At the PET-MAD-S 1.6 (machine-learned potential) level, Hg3SSe2 in No. 156 (-2.4% uniaxial strain along [11-20], other dimensions held) (remark: without LO-TO splitting) shows a top optical phonon of 271 cm-1.
According to DFT-PBEsol, Mg5Se2Te3 in No. 119 (+1.6% uniaxial strain along [001], other dimensions held) (remark: without LO-TO splitting) has a top optical phonon of 294 cm-1.
According to DFT-r2SCAN, Be3CdZn3Te7 in R3m (remark: without LO-TO splitting) has a top optical phonon of 482 cm-1.
At the SevenNet-l3i5 (machine-learned potential) level, MgCu2SnSe3Te in No. 8 (remark: without LO-TO splitting) shows a top optical phonon of 271 cm-1.
At the DFT-PBEsol level, SrTa2S5O in No. 8 (+2% uniaxial strain along [001]) (remark: without LO-TO splitting) shows a top optical phonon of 552 cm-1.
According to DFT-PBEsol, BaSnSSe in No. 25 (remark: without LO-TO splitting) has a top optical phonon of 217 cm-1.
According to MEAM (force field), PtCu3 in No. 221 (+2.4% biaxial strain in the (001) plane) (remark: without LO-TO splitting) has a top optical phonon of 200 cm-1.
According to MACE-MPA-0 (machine-learned potential), LaYPt2 in Amm2 (remark: without LO-TO splitting) has a top optical phonon of 130 cm-1.
At the DFT-PBEsol level, V4CoZn in No. 123 (remark: without LO-TO splitting) shows a top optical phonon of 300 cm-1.
According to DFT-HSE06, MgCd2HgTe4 in P-42m (remark: without LO-TO splitting) has a top optical phonon of 244 cm-1.
At the DFT-PBEsol level, YGa4N5 in No. 87 (remark: without LO-TO splitting) shows a top optical phonon of 673 cm-1.
At the SevenNet-0 (machine-learned potential) level, Mg2Nb2O7 in No. 12 (remark: without LO-TO splitting) shows a top optical phonon of 891 cm-1.
At the DFT-PBEsol level, LuZrTaO6 in No. 102 (remark: without LO-TO splitting) shows a top optical phonon of 809 cm-1.
At the WC level, Sr3BiBr3 in Pm-3m (remark: without LO-TO splitting) shows a top optical phonon of 154 cm-1.
According to DFT-r2SCAN, Co2FeAl in Fm-3m (remark: without LO-TO splitting) has a top optical phonon of 362 cm-1.
At the PET-OMat-S (machine-learned potential) level, La3Zn2Ge in No. 65 (remark: without LO-TO splitting) shows a top optical phonon of 151 cm-1.